DFT results

| crystal | system | theory | remark | isotropic component of the ¹⁷O hyperfine tensor [MHz] | ¹⁷O hyperfine principal value (smallest in magnitude) [MHz] | ¹⁷O hyperfine tensor eigenvalue of second-largest magnitude [MHz] | largest-magnitude principal value of the ¹⁷O hyperfine tensor [MHz] |
|---|---|---|---|---|---|---|---|
| amorphous Ga-Zn mixed oxide with a molar Ga-to-Zn ratio of 1:5 | O atom (neighbours Ga at 1.81 Å (which has 3 O), Zn at 1.94 Å (4 O), Zn at 2.02 Å (4 O); 2.66 Å from the defect) at an O vacancy (charge +1; the missing O was bonded to 2 Ga and 1 Zn; nearest metals Ga at 1.4 Å, Ga at 1.7 Å, Zn at 2.6 Å, Zn at 3.1 Å and Zn at 3.2 Å) | LAK on r2SCAN geometries | not checked against measurements; a learned potential made the glass; the structure isn't a minimum in HSE06; this form is never the stable one in HSE06 | -43.2 | -24.7 | -25.3 | -79.6 |
| a-In–Ga–Zn–O with cation ratio In:Ga:Zn = 2:1:2 | O atom (neighbours Zn at 1.95 Å (which has 4 O), In at 2.07 Å (6 O), In at 2.12 Å (5 O); 2.42 Å from the defect) at an O vacancy holding two H (charge +1; as two H on metals; the missing O was bonded to 3 In and 1 Zn; nearest metals In at 2.0 Å, Zn at 2.1 Å, In at 2.3 Å, In at 2.5 Å and Zn at 3.6 Å) | r2SCAN | a learned potential made the glass; the structure isn't a minimum in HSE06; this form is never the stable one in HSE06 | -24.7 | -3.3 | -3.7 | -67.0 |